DFT results

TaNbSi3C5 (P3m1), at 3 GPa by r2SCAN -> e-ph resistivity at 300 K (I ∥ ab) 123.5 μΩ·cm, e-ph resistivity at 300 K (I ∥ c) 625.0 μΩ·cm, λep 1.478, electronic mean free path ℓ at 300 K 1.825 nm